B2 IrAl by r2SCAN → rms displacement along one axis at 0 K (Ir) 0.026 Å, rms displacement along one axis at 0 K (Al) 0.045 Å
CaCdGe (P-62m) by r2SCAN → rms displacement along one axis at 0 K (Ca) 0.052 Å, rms displacement along one axis at 0 K (Cd) 0.043 Å, rms displacement along one axis at 0 K (Ge) 0.044 Å
BaSr2Ca2F10 (I4/mmm) by r2SCAN → rms displacement along one axis at 0 K (Ba) 0.036 Å, rms displacement along one axis at 0 K (Sr) 0.039 Å, rms displacement along one axis at 0 K (Ca) 0.049 Å, rms displacement along one axis at 0 K (F) 0.064 Å
trigonal Ba3MgTa2O9 (P-3m1) by r2SCAN → rms displacement along one axis at 0 K (Ba) 0.035 Å, rms displacement along one axis at 0 K (Mg) 0.050 Å, rms displacement along one axis at 0 K (Ta) 0.026 Å, rms displacement along one axis at 0 K (O) 0.057 Å
monoclinic InCrCl6 (C2) by r²SCAN+U+rVV10 → rms displacement along one axis at 0 K (In) 0.042 Å, rms displacement along one axis at 0 K (Cr) 0.046 Å, rms displacement along one axis at 0 K (Cl) 0.058 Å
cubic ordered Mg0.75Hg0.25Te (P-43m) by r²SCAN+rVV10 → rms displacement along one axis at 0 K (Mg) 0.064 Å, rms displacement along one axis at 0 K (Hg) 0.047 Å, rms displacement along one axis at 0 K (Te) 0.044 Å
Ba4In2Te2S5 (P4/mbm) by r²SCAN+rVV10 → rms displacement along one axis at 0 K (Ba) 0.041 Å, rms displacement along one axis at 0 K (In) 0.040 Å, rms displacement along one axis at 0 K (Te) 0.042 Å, rms displacement along one axis at 0 K (S) 0.057 Å
orthorhombic La2SiO4Se (Pbcm) by r2SCAN → rms displacement along one axis at 0 K (La) 0.035 Å, rms displacement along one axis at 0 K (Si) 0.041 Å, rms displacement along one axis at 0 K (O) 0.056 Å, rms displacement along one axis at 0 K (Se) 0.046 Å